First-principles data

| Crystal | System | Functional | Remark | Quadrupole coupling constant C$_Q$(²⁷Al) [MHz] |
|---|---|---|---|---|
| AlN | boron–scandium complex (B$_\text{Al}$–Sc$_\text{Al}$), charge -1, spin 1/2, about C1 symmetry, nucleus: Al with 4 N at 1.88 to 1.90 Å, 5.31 Å from the atom with the most spin | DD-PBE0 on HSE06 geometries | the sign means little, as η is near 1 | 2.13 |